Simulation summary

crystal, space group, system, method, remark, result
cubic In2O3, -, "complex formed by gallium on the indium site and carbon on the oxygen site, most stable geometry for each charge state", DFT-r2SCAN, not checked against measurements, "defect relaxation volume in charge state +4 at E_F = E_VBM 17.6 Å³; charge-state +4 relaxation volume, Fermi level pinned to the conduction band edge 39.2 Å³; minimum dE_f/dε over defect orientations for biaxial tensile strain in the (001) plane, q = +4, E_F at the VBM -253 meV/%; largest (most positive) strain derivative of the formation energy among defect orientations, (001) biaxial tension, charge state +4, Fermi level at the valence band maximum -63 meV/%; lowest slope of formation energy vs. tensile strain among defect orientations, uniaxial stress along [110], charge +4, Fermi level at the valence band maximum -116 meV/%; formation energy change per unit tensile strain under [110] uniaxial stress, highest value over orientations, q = +4, E_F at the valence band maximum 9 meV/%"
Ni2Al3, P-3m1, "Ni migration by the vacancy mechanism, self-diffusion", DFT-r2SCAN, -, "defect-induced volume change upon relaxation, lowest-energy state -1.9 Å³; defect relaxation volume in the saddle-point configuration 1.6 Å³"
HfO2, No. 29, "complex formed by yttrium on the hafnium site and carbon on the oxygen site, most stable geometry for each charge state", DFT-HSE06, not checked against measurements, "defect relaxation volume in charge state -1 at E_F = E_VBM 10.6 Å³; charge-state -1 relaxation volume, Fermi level pinned to the conduction band edge 9.2 Å³; dΔE_f/dε for (001) in-plane biaxial strain (positive in tension), q = -1, ε_F = 0 at the VBM -92 meV/%; strain sensitivity of the charged-state formation energy at the VBM, q = -1, uniaxial tensile stress along [100], signed per unit tensile strain -64 meV/%"
rutile GeO2, P42/mnm, "Sb on Ge's site next to a vacancy of O, in its lowest form at each charge", DFT-r2SCAN, the pair may not be bound; not checked against measurements, "defect relaxation volume in charge state +3 at E_F = E_VBM 10.9 Å³; charge-state +3 relaxation volume, Fermi level pinned to the conduction band edge 35.6 Å³; dΔE_f/dε for (001) in-plane biaxial strain (positive in tension), q = +3, ε_F = 0 at the VBM -159 meV/%; strain sensitivity of the charged-state formation energy at the VBM, q = +3, uniaxial tensile stress along [100], signed per unit tensile strain -42 meV/%"
Mo2C, Pbcn, "interstitial O, another low site, O next to 4 Mo and 3 C, 1.54 Å from the nearest ideal Mo site", DFT-r2SCAN, "rough, from a coarse k-mesh", V_rel 8.3 Å³
alpha-Al2O3, No. 167, "tantalum in an interstitial position, most stable geometry for each charge state", DFT-HSE06, not checked against measurements, "defect relaxation volume in charge state +3 at E_F = E_VBM 26.0 Å³; charge-state +3 relaxation volume, Fermi level pinned to the conduction band edge 50.6 Å³; dΔE_f/dε for (001) in-plane biaxial strain (positive in tension), q = +3, ε_F = 0 at the VBM -302 meV/%; strain sensitivity of the charged-state formation energy at the VBM, q = +3, uniaxial tensile stress along [100], signed per unit tensile strain -106 meV/%"
diamond-cubic Ge, No. 227, "substitutional cadmium impurity, most stable geometry for each charge state", DFT-HSE06, -, "defect relaxation volume in charge state -1 at E_F = E_VBM 11.6 Å³; charge-state -1 relaxation volume, Fermi level pinned to the conduction band edge 3.5 Å³; dΔE_f/dε for (001) in-plane biaxial strain (positive in tension), q = -1, ε_F = 0 at the VBM -68 meV/%; lowest slope of formation energy vs. tensile strain among defect orientations, uniaxial stress along [110], charge -1, Fermi level at the valence band maximum -58 meV/%; formation energy change per unit tensile strain under [110] uniaxial stress, highest value over orientations, q = -1, E_F at the valence band maximum -9 meV/%"
2H-AlN, -, "complex formed by yttrium on the aluminum site and magnesium on the aluminum site, most stable geometry for each charge state", HSEsol, not checked against measurements, "defect relaxation volume in charge state -1 at E_F = E_VBM 16.7 Å³; charge-state -1 relaxation volume, Fermi level pinned to the conduction band edge 9.9 Å³; dΔE_f/dε for (001) in-plane biaxial strain (positive in tension), q = -1, ε_F = 0 at the VBM -544 meV/%; lowest slope of formation energy vs. tensile strain among defect orientations, uniaxial stress along [100], charge -1, Fermi level at the valence band maximum -200 meV/%; formation energy change per unit tensile strain under [100] uniaxial stress, highest value over orientations, q = -1, E_F at the valence band maximum -187 meV/%"
NiSi, Pnma, "I migration by the interstitial mechanism, at rest I takes a site of Si and pushes that atom out, at the highest saddle for diffusion in three dimensions, I next to 2 Ni and 5 Si, host Ni/Si displaced off the lattice sites", DFT-r2SCAN, "rough, from a coarse k-mesh", V_rel 39.4 Å³
zinc-blende GaAs, No. 216, "complex formed by tin on the gallium site and sulfur on the arsenic site, most stable geometry for each charge state", DD-r2SCAN, -, "defect relaxation volume for q = 0 11.7 Å³; biaxial strain coefficient of the formation energy, (001) plane, tensile strain positive, charge state q = 0 -63 meV/%; minimum ∂E_form/∂ε over orientations, uniaxial tension along [110] with lateral relaxation, charge state 0 -73 meV/%; maximum ∂E_form/∂ε over orientations, uniaxial tension along [110] with lateral relaxation, charge state 0 11 meV/%"
RuO2, P42/mnm, "interstitial P, most stable site, P next to 3 O, host Ru displaced off the lattice sites", DFT-r2SCAN, "run without spin, though r2SCAN would give the crystal moments; rough, from a coarse k-mesh", V_rel 15.5 Å³
low quartz (SiO2), -, "complex formed by hydrogen in an interstitial position and aluminum on the silicon site, most stable geometry for each charge state", DFT-r2SCAN, not checked against measurements, "defect relaxation volume for q = 0 10.6 Å³; biaxial strain coefficient of the formation energy, (001) plane, tensile strain positive, charge state q = 0 -51 meV/%; minimum ∂E_form/∂ε over orientations, uniaxial tension along [100] with lateral relaxation, charge state 0 -39 meV/%; maximum ∂E_form/∂ε over orientations, uniaxial tension along [100] with lateral relaxation, charge state 0 -3 meV/%"
zinc-blende GaP, -, "complex formed by zinc on the gallium site and silicon on the gallium site, most stable geometry for each charge state", DD-r2SCAN, not checked against measurements, "defect relaxation volume for q = 0 -4.5 Å³; (dE_f/dε_∥)_min over orientations, (001) biaxial strain, tension positive, q = 0 26 meV/%; maximum dE_f/dε over defect orientations for biaxial tensile strain in the (001) plane, charge state 0 31 meV/%; minimum ∂E_form/∂ε over orientations, uniaxial tension along [110] with lateral relaxation, charge state 0 12 meV/%; maximum ∂E_form/∂ε over orientations, uniaxial tension along [110] with lateral relaxation, charge state 0 15 meV/%"
hafnon (HfSiO4), -, "complex formed by yttrium on the hafnium site and yttrium on the hafnium site, most stable geometry for each charge state", DFT-HSE06, not checked against measurements, "defect relaxation volume in charge state -1 at E_F = E_VBM 18.5 Å³; charge-state -1 relaxation volume, Fermi level pinned to the conduction band edge 14.5 Å³"
monoclinic ZrO2, No. 14, "complex formed by carbon on the oxygen site and aluminum on the zirconium site, most stable geometry for each charge state", DFT-HSE06, not checked against measurements, "defect relaxation volume in charge state +3 at E_F = E_VBM 4.3 Å³; charge-state +3 relaxation volume, Fermi level pinned to the conduction band edge 2.6 Å³; dΔE_f/dε for (001) in-plane biaxial strain (positive in tension), q = +3, ε_F = 0 at the VBM -50 meV/%; strain sensitivity of the charged-state formation energy at the VBM, q = +3, uniaxial tensile stress along [100], signed per unit tensile strain -4 meV/%"
B3 AlAs, -, "titanium in an interstitial position, lowest-energy structure on the migration pathway", DFT-HSE06, not checked against measurements, "defect relaxation volume in charge state +1 at E_F = E_VBM 8.5 Å³; charge-state +1 relaxation volume, Fermi level pinned to the conduction band edge 5.1 Å³"
MgO, No. 225, "complex formed by scandium on the magnesium site and gallium on the magnesium site, most stable geometry for each charge state", DD-r2SCAN, not checked against measurements, "defect relaxation volume for q = 0 14.5 Å³; (dE_f/dε_∥)_min over orientations, (001) biaxial strain, tension positive, q = 0 -233 meV/%; maximum dE_f/dε over defect orientations for biaxial tensile strain in the (001) plane, charge state 0 -228 meV/%; minimum ∂E_form/∂ε over orientations, uniaxial tension along [110] with lateral relaxation, charge state 0 -169 meV/%; maximum ∂E_form/∂ε over orientations, uniaxial tension along [110] with lateral relaxation, charge state 0 -49 meV/%"
zinc-blende InP, No. 216, "complex formed by magnesium on the indium site and beryllium on the indium site, most stable geometry for each charge state", DD-r2SCAN, the pair may not be bound, "defect relaxation volume in charge state -2 at E_F = E_VBM -26.5 Å³; charge-state -2 relaxation volume, Fermi level pinned to the conduction band edge -54.6 Å³; minimum dE_f/dε over defect orientations for biaxial tensile strain in the (001) plane, q = -2, E_F at the VBM 100 meV/%; largest (most positive) strain derivative of the formation energy among defect orientations, (001) biaxial tension, charge state -2, Fermi level at the valence band maximum 110 meV/%; lowest slope of formation energy vs. tensile strain among defect orientations, uniaxial stress along [110], charge -2, Fermi level at the valence band maximum 48 meV/%; formation energy change per unit tensile strain under [110] uniaxial stress, highest value over orientations, q = -2, E_F at the valence band maximum 55 meV/%"
β-Ga2O3, No. 12, "complex formed by iron on the gallium site and calcium on the gallium site, most stable geometry for each charge state", DFT-r2SCAN, not checked against measurements, defect relaxation volume for q = 0 11.2 Å³
diamond cubic Si, No. 227, "complex formed by hydrogen in an interstitial position and a substitutional palladium impurity, most stable geometry for each charge state", DD-r2SCAN, -, "defect relaxation volume in charge state +1 at E_F = E_VBM 1.1 Å³; charge-state +1 relaxation volume, Fermi level pinned to the conduction band edge -1.6 Å³; minimum dE_f/dε over defect orientations for biaxial tensile strain in the (001) plane, q = +1, E_F at the VBM -102 meV/%; largest (most positive) strain derivative of the formation energy among defect orientations, (001) biaxial tension, charge state +1, Fermi level at the valence band maximum 38 meV/%; lowest slope of formation energy vs. tensile strain among defect orientations, uniaxial stress along [110], charge +1, Fermi level at the valence band maximum -135 meV/%; formation energy change per unit tensile strain under [110] uniaxial stress, highest value over orientations, q = +1, E_F at the valence band maximum 40 meV/%"
ZrSiO4, I41/amd, "interstitial As, in the lowest form on its migration path", DFT-HSE06, a rival form or path lies close; not checked against measurements, "defect relaxation volume in charge state +3 at E_F = E_VBM 17.7 Å³; charge-state +3 relaxation volume, Fermi level pinned to the conduction band edge 30.9 Å³"
zinc-blende ZnSe, No. 216, "complex formed by a selenium vacancy and a selenium vacancy, most stable geometry for each charge state", DD-r2SCAN, not checked against measurements, "defect relaxation volume in charge state +2 at E_F = E_VBM 7.0 Å³; charge-state +2 relaxation volume, Fermi level pinned to the conduction band edge 29.4 Å³; minimum dE_f/dε over defect orientations for biaxial tensile strain in the (001) plane, q = +2, E_F at the VBM -67 meV/%; largest (most positive) strain derivative of the formation energy among defect orientations, (001) biaxial tension, charge state +2, Fermi level at the valence band maximum 20 meV/%; lowest slope of formation energy vs. tensile strain among defect orientations, uniaxial stress along [110], charge +2, Fermi level at the valence band maximum -37 meV/%; formation energy change per unit tensile strain under [110] uniaxial stress, highest value over orientations, q = +2, E_F at the valence band maximum 48 meV/%"
HfZrO4, Pc, "N on O's site next to Y on Zr's site, an ordered alloy, in its lowest form at each charge", DFT-r2SCAN, not checked against measurements, "defect relaxation volume in charge state +1 at E_F = E_VBM 11.3 Å³; charge-state +1 relaxation volume, Fermi level pinned to the conduction band edge 13.4 Å³"
4H-SiC, -, "complex formed by titanium on the silicon site and sulfur on the carbon site, most stable geometry for each charge state", DFT-r2SCAN, not checked against measurements, "defect relaxation volume for q = 0 15.5 Å³; biaxial strain coefficient of the formation energy, (001) plane, tensile strain positive, charge state q = 0 -492 meV/%; formation energy change per unit tensile strain under [100] uniaxial stress, defect charge 0 -197 meV/%"